DFT results

## Zn2P2O7 (P-1, #2)
r2SCAN with spin–orbit coupling results
energy separation of the spin-split valence bands: 0.00 meV
k-linear spin-splitting coefficient of the valence band: 0.00 eV Å
conduction-band spin splitting: 0.00 meV
linear spin-splitting coefficient of the conduction band: 0.00 eV Å

## MoMg3N4 (Pmn2_1, #31)
r2SCAN with spin–orbit coupling results
energy separation of the spin-split valence bands: 0.00 meV
conduction-band spin splitting: 0.00 meV

## Cd3Li2Br8 (C2/m, #12)
r2SCAN with spin–orbit coupling results
energy separation of the spin-split valence bands: 0.00 meV
k-linear spin-splitting coefficient of the valence band: 0.00 eV Å
conduction-band spin splitting: 0.00 meV
linear spin-splitting coefficient of the conduction band: 0.00 eV Å

## NiGeS3 (C2/m)
r2SCAN with spin–orbit coupling results
energy separation of the spin-split valence bands: 0.00 meV
k-linear spin-splitting coefficient of the valence band: 0.00 eV Å
conduction-band spin splitting: 0.00 meV
linear spin-splitting coefficient of the conduction band: 0.00 eV Å